{"compound": "CdI2-type HfTe₂", "system": "platinum replacing hafnium, 1 in 9", "method": "hybrid DFT (HSE06)", "remark": "doubtful: the average over energy may be far from the value at the Fermi level itself, and can even change the other way", "density of states within about 0.4 eV of the Fermi level [states/eV per atom]": 0.138}
{"compound": "monoclinic NiY₂Ge₆", "space_group": "Pm", "system": "hafnium replacing yttrium (10-fold site), 1 in 8", "method": "hybrid DFT (HSE06)", "density of states within about 0.4 eV of the Fermi level [states/eV per atom]": 0.205}
{"compound": "hexagonal close-packed Al", "system": "substitutional arsenic atom, 1 in 36", "method": "DFT (r2SCAN)", "density of states within about 0.4 eV of the Fermi level [states/eV per atom]": 0.391}
{"compound": "orthorhombic Ca₅SbP₂", "space_group": "Fmmm", "system": "tellurium replacing phosphorus, 1 in 8", "method": "hybrid DFT (HSE06)", "density of states within about 0.4 eV of the Fermi level [states/eV per atom]": 0.250}
{"compound": "tetragonal Al₈IrHf₂", "space_group": "P4/mmm", "system": "neutral carbon interstitial defect, 33-atom cell", "method": "DFT (PBEsol)", "density of states within about 0.4 eV of the Fermi level [states/eV per atom]": 0.373}
{"compound": "hexagonal AlMo₄GeC₂", "space_group": "P6̄m2", "method": "LAK", "density of states within about 0.4 eV of the Fermi level [states/eV per atom]": 0.549}
{"compound": "Sn₂NbS₆", "system": "2D sheet", "method": "r²SCAN+D3(BJ)", "density of states within about 0.4 eV of the Fermi level [states/eV per atom]": 0.229}
{"compound": "hexagonal W₃TaS₂Se₆", "space_group": "P6̄m2", "system": "antimony replacing selenium (site 2 of 3), 4.17% Sb", "method": "HSE06+D3(BJ)", "density of states within about 0.4 eV of the Fermi level [states/eV per atom]": 0.236}
{"compound": "trigonal SnPd₂Se₃", "space_group": "P3̄", "system": "neutral neon interstitial defect, 36-atom cell", "method": "mBEEF", "density of states within about 0.4 eV of the Fermi level [states/eV per atom]": 0.461}
{"compound": "tetragonal Zn₂ScGe", "space_group": "P4/mmm", "system": "neutral hydrogen interstitial defect, 32-atom cell", "method": "hybrid DFT (HSE06)", "density of states within about 0.4 eV of the Fermi level [states/eV per atom]": 0.243}
{"compound": "tetragonal Au₄NiMg₂", "space_group": "I4/mmm", "method": "DFT (r2SCAN)", "density of states within about 0.4 eV of the Fermi level [states/eV per atom]": 0.297}
{"compound": "trigonal Zr₅Te₆", "space_group": "P3̄m1", "system": "tin replacing zirconium (site 4 of 4), 1 in 15", "method": "DFT (r2SCAN)", "density of states within about 0.4 eV of the Fermi level [states/eV per atom]": 0.566}
{"compound": "TiCo2Al5", "space_group": "I4/mmm", "system": "Ru substituting for Co, 1 in 8", "method": "DFT (r2SCAN)", "density of states within about 0.4 eV of the Fermi level [states/eV per atom]": 0.454}
{"compound": "Ag5Al3", "space_group": "Cm", "system": "neutral Al vacancy (next to 8 Ag and 4 Al), 32-atom cell", "method": "DFT (r2SCAN)", "density of states within about 0.4 eV of the Fermi level [states/eV per atom]": 0.264}
{"compound": "Hf2Rh", "space_group": "Fd-3m", "system": "Ti substituting for Hf (6-fold site), 1 in 16", "method": "HSE12s", "density of states within about 0.4 eV of the Fermi level [states/eV per atom]": 0.665}
{"compound": "CoAg2Cu", "space_group": "Cm", "system": "Zn substituting for Cu, 1 in 9", "method": "DFT (PBEsol)", "density of states within about 0.4 eV of the Fermi level [states/eV per atom]": 0.724, "spin polarisation near the Fermi level [%]": -58.35, "net spin moment of the cell [μB]": 14.54, "largest spin moment on one atom [μB]": 1.736}
{"compound": "monoclinic ordered PdSe₀.₅S₁.₅", "space_group": "P2₁", "method": "hybrid DFT (HSE06)", "density of states within about 0.4 eV of the Fermi level [states/eV per atom]": 0.018}
{"compound": "tetragonal perovskite RuSrO₃", "space_group": "I4/mcm", "system": "aluminum replacing ruthenium, 25% Al", "method": "DFT (r2SCAN)", "density of states within about 0.4 eV of the Fermi level [states/eV per atom]": 0.173, "spin polarisation near the Fermi level [%]": -69.54, "net spin moment of the cell [μB]": 7, "largest spin moment on one atom [μB]": 1.466}
{"compound": "orthorhombic MoTi₄Si₃", "space_group": "Cmmm", "system": "neutral antisite titanium on the molybdenum sublattice, 32-atom cell", "method": "DFT (PBEsol)", "density of states within about 0.4 eV of the Fermi level [states/eV per atom]": 0.799}
{"compound": "rhombohedral Al₂Co₃Mo₃", "space_group": "R32", "system": "silicon replacing aluminum, 1 in 8", "method": "N12", "density of states within about 0.4 eV of the Fermi level [states/eV per atom]": 0.946}
{"compound": "rhombohedral Nb₃C₂", "space_group": "R3̄c", "system": "neutral niobium vacancy, 40-atom cell", "method": "DFT (PBEsol)", "density of states within about 0.4 eV of the Fermi level [states/eV per atom]": 0.424}
{"compound": "trigonal Pt₂ZrS₂Te₄", "space_group": "P3m1", "system": "neutral antisite tellurium on the zirconium sublattice, 36-atom cell", "method": "MS0", "density of states within about 0.4 eV of the Fermi level [states/eV per atom]": 0.380}
{"compound": "Sr3MgO", "space_group": "Pm-3m", "method": "DFT (r2SCAN)", "density of states within about 0.4 eV of the Fermi level [states/eV per atom]": 0.671}
{"compound": "cubic Al₂CuCo", "space_group": "Fm3̄m", "method": "hybrid DFT (HSE06)", "density of states within about 0.4 eV of the Fermi level [states/eV per atom]": 0.393}
{"compound": "Ag3Al5", "space_group": "P3m1", "system": "Zn substituting for Ag (site 2 of 6), 5.56% Zn", "method": "r²SCAN+SOC", "density of states within about 0.4 eV of the Fermi level [states/eV per atom]": 0.335}
{"compound": "tetragonal Al₂CuPd", "space_group": "P4/mmm", "method": "r²SCAN+rVV10", "density of states within about 0.4 eV of the Fermi level [states/eV per atom]": 0.194}
{"compound": "rhombohedral Zn₃RuLa₂", "space_group": "R3̄m", "system": "neutral ruthenium vacancy, 24-atom cell", "method": "DFT (PBEsol)", "density of states within about 0.4 eV of the Fermi level [states/eV per atom]": 0.768}
{"compound": "rhombohedral Nb₂ZrN₃", "space_group": "R32", "method": "hybrid DFT (HSE06)", "density of states within about 0.4 eV of the Fermi level [states/eV per atom]": 0.270}
{"compound": "C15 V₂Ta", "space_group": "Fd3̄m", "system": "cadmium replacing vanadium, 1 in 16", "method": "HISS", "density of states within about 0.4 eV of the Fermi level [states/eV per atom]": 0.471}
{"compound": "cubic Cu₄HfMg", "space_group": "F4̄3m", "system": "palladium replacing copper, 1 in 16", "method": "HSE12s", "density of states within about 0.4 eV of the Fermi level [states/eV per atom]": 0.364}
{"compound": "orthorhombic ZrI₂Cl", "space_group": "Ama2", "system": "hafnium replacing zirconium, 1 in 8", "method": "HSE06+D3(BJ)", "density of states within about 0.4 eV of the Fermi level [states/eV per atom]": 0.166}
{"compound": "trigonal Ni₃Pd₄Co₇", "space_group": "P3m1", "system": "zinc replacing cobalt (site 1 of 7), 3.57% Zn", "method": "DFT (PBEsol)", "density of states within about 0.4 eV of the Fermi level [states/eV per atom]": 1.178, "spin polarisation near the Fermi level [%]": -58.71, "net spin moment of the cell [μB]": 57.8, "largest spin moment on one atom [μB]": 1.844}